HSE06+SOC gives electrons in chalcopyrite lithium indium telluride a highest power factor over relaxation time (with a coefficient of at least 100 microvolt per K, 300 K) of 2.7 ×10¹⁰ W/(m K² s) and a highest power factor over relaxation time (with a coefficient of at least 100 microvolt per K, 600 K) of 29 ×10¹⁰ W/(m K² s).

r2SCAN meta-GGA gives Ca2ZnO3 (Cmc21, #36) (remark: signs depend on the cell's orientation) a piezoelectric stress coefficient (e15) of 0.08 C/m², a piezoelectric stress coefficient (e24) of 0.12 C/m², a piezoelectric stress coefficient (e31) of 0.21 C/m², a piezoelectric stress coefficient (e32) of 0.36 C/m² and a piezoelectric stress coefficient (e33) of -1.68 C/m².

HSE06 hybrid DFT gives RbLiO (Pnma) an electronic permittivity of 2.83, a refractive index of 1.68, a birefringence of 0.098, a reflectance below the gap of 0.065 and an electronic polarisability of 4.57 Å³ per formula unit.

r2SCAN meta-GGA gives Cu2CdSiSeS3 (Cm) a strongest Raman line of 338 cm-1, a strongest Raman line percent of area of 27, a strongest Raman line efficiency of 2000 ×10⁻⁹ per cm per sr, a total Raman efficiency of 7200 ×10⁻⁹ per cm per sr and a mean electronic permittivity of 7.16.

r2SCAN+rVV10 gives K2MgSn2S6 (C2/m, #12) (absolute temperature 300 K) a frequency below which heat is carried (50%) of 48 cm-1 and a frequency below which heat is carried (90%) of 148 cm-1.

r2SCAN meta-GGA predicts that orthorhombic lead bismuth niobate has a vibrational free energy (50 K) of 56 meV/atom, a vibrational free energy (100 K) of 53 meV/atom, a vibrational free energy (200 K) of 39 meV/atom, a vibrational free energy (298 K) of 17 meV/atom, a vibrational free energy (600 K) of -88 meV/atom and a vibrational free energy (1000 K) of -284 meV/atom.

r2SCAN meta-GGA gives InAl3N4 (Cm, #8) an electronic permittivity of 4.81, an ionic permittivity of 4.29, a refractive index of 2.19, a birefringence of 0.067, a reflectance below the gap of 0.140 and an electronic polarisability of 12.4 Å³ per formula unit.

HSE06 hybrid DFT gives α-cesium fluorosulfite an electronic permittivity of 2.25, a refractive index of 1.50, a birefringence of 0.055, a reflectance below the gap of 0.040 and an electronic polarisability of 7.41 Å³ per formula unit.